Simulation summary

## a-InGaZnO4 (low density, 5.53 g/cc), Ga atom (bonded to 4 O; 3.51 Å from the defect) at interstitial H (charge -1; as a hydroxyl; nearest metals Zn at 2.4 Å, Ga at 2.5 Å, In at 2.5 Å, In at 2.8 Å and Ga at 3.2 Å)
r²SCAN results
remark: not checked against measurements; a learned potential made the glass; metals trap two of the electrons, and in HSE06 such forms are almost never as stable as charge +1; includes a lasting rearrangement of the glass; without the cell's charged background, about 0.2 eV higher per unit of positive charge; with the core hole its sign may differ
initial-state chemical shift of the Ga 1s binding energy from its mean in the defect-free film: -0.40 eV
Ga 1s BE shift (initial state only, same atom, defective minus pristine): -0.15 eV